When Mo4Ta3 (R3m) is calculated with r2SCAN, the intrinsic resistivity at 300 K is 6 uOhm cm.
When PdRuSi2 (Pmc21) is calculated with PBEsol (remark: without LO-TO splitting), the ω_max(Γ) is 457 cm^-1.
We ran HSE06 on MoN6Ta5 (Imm2) and found that its theoretical bandgap energy is 0.0 eV.
We ran r2SCAN+D3(BJ) on RbNbF3 (Pm-3m) (remark: doubtful: the cells may be in different spin or electronic states, so their differences needn't come from the stated change) and found that its V/N is 16 Å^3/atom.
When B19 TiPt (Pmma) (+2.25% shear strain between [100] and [010]) is calculated with PBEsol, the density of states within about 0.2 eV of the Fermi energy is 0.986 states/eV per atom, the avg. Fermi velocity vF is 3.418 10⁵ m/s, the strain energy per atom is 1.809 meV per atom and the τ_shear is 1.677 GPa.
When BGa3N4 (Cm) is calculated with PET-OMAD-S (machine-learned potential), the V/N is 10 Å^3/atom.
When BeGe2MgSb4 (I-4) is calculated with MACE-MPA-0 (machine-learned potential), the C44 is 19.38 GPa, the νH is 0.371, the longitudinal sound speed in the polycrystalline material is 3.882 km/s, the transverse elastic wave velocity in the polycrystal is 1.758 km/s and the elastic Debye temperature θD is 192.4 K.
We ran PBEsol on AgGaInMg (Cm) and found that its νH is 0.350, its longitudinal sound speed in the polycrystalline material is 3.651 km/s, its transverse elastic wave velocity in the polycrystal is 1.752 km/s and its elastic Debye temperature θD is 214.1 K.
We ran PBEsol on Mg2Y (I4/mmm) and found that its elastic Debye temperature θD is 319.7 K.
We ran PBEsol on CuHg2AlS4 (I-42m) (on the lattice of CuHg2AlSe4) (remark: without LO-TO splitting) and found that its ω_max(Γ) is 323 cm^-1.
When PdFe8 (I4/mmm) is calculated with PET-OMat-S (machine-learned potential) (remark: without LO-TO splitting), the ω_max(Γ) is 323 cm^-1.
When HfZrCo2As2 (P-4m2) (on the lattice of HfZrIr2As2) is calculated with PBEsol (remark: without LO-TO splitting), the ω_max(Γ) is 213 cm^-1.
We ran r2SCAN+rVV10 on LaCu2InO4 (P-3m1) (+1.5% biaxial strain in the (0001) plane) and found that its strain energy per atom is 3.416 meV per atom and its average in-plane stress (tensile positive) is 2.268 GPa.
When BeZnCd2Se4 (P-42m) is calculated with PBEsol, the transverse elastic wave velocity in the polycrystal is 2.089 km/s and the elastic Debye temperature θD is 243.5 K.
Experimentally, CaSiF6 (tetragonal) has a formation enthalpy of -2824 kJ/mol (298.15 K). We ran PBEsol on CaSiF6 (Fm-3m) and found that its formation energy per atom is -3.5 eV per atom.
We ran PET-OMat-S (machine-learned potential) on CsPdBr3 (C2/m) and found that its V/N is 41 Å^3/atom.
When Co4IrNi3 (C222) is calculated with r2SCAN, the mean interatomic distance between nickel and its 12 nearest neighbouring atoms is 2.512 Å.
When I3Li2Tl (P-4m2) is calculated with vdW-DF3-opt1, the formation energy per atom is -1.3 eV per atom.
When CMoN3Zr3 (Amm2) is calculated with HSE12s+SOC (remark: doubtful: the k-mesh, or the interpolation on it, may be too coarse), the density of states within about 0.2 eV of the Fermi energy is 0.241 states/eV per atom.
We ran MS-B86bl on Co2Ge2Sn (P-3m1) and found that its formation energy per atom is -0.1 eV per atom.
When As2CaSrZn (Cmc21) (under biaxial strain of +1.6% in the (100) plane, other dimensions fixed) is calculated with PBEsol, the theoretical bandgap energy is 0.6 eV.
We ran PBEsol on zinc cyanamide (R-3m) and found that its C44 is 10.45 GPa, its highest Gamma-point phonon wavenumber of the calculated cell is 2073 cm^-1 and its νH is 0.378.
When Pb4S5Sr (Immm) is calculated with r2SCAN+rVV10+SOC, the formation energy per atom is -1.0 eV per atom.
We ran SCAN on AsCMoTi (P-6m2) and found that its V/N is 13 Å^3/atom.